DFT results

- gas-phase reaction Mo(CH2CHCH2)Cp(CO)2 + GeH$_4$ → MoHCp(CO)2 + GeH$_3$CH$_2$CHCH$_2$: ωB97X-D3(BJ) distance between the Mo and C atoms of the reacting bond in the first reactant 2.20 Å, MBO of the reacting Mo–C bond in reactant 1 1.98, Mo Hirshfeld charge (first reactant) 0.38 e, r(Ge-H) for the reacting bond of reactant 2 1.53 Å, Mayer's bond order for the reacting germanium-hydrogen bond in the second-listed reactant 0.96, q$_{Hirshfeld}$(Ge) in reactant 2 0.24 e